Crystal & Space group & Method & Energy of formation [eV per atom] \\
\hline
CrFe$_5$Zn$_2$ & I4/mmm, tetragonal & PET-OMat-S (machine-learned potential) & 0.06 \\
YPd$_4$Cu$_2$In & R$\bar{3}$m, rhombohedral & PBEsol & -0.47 \\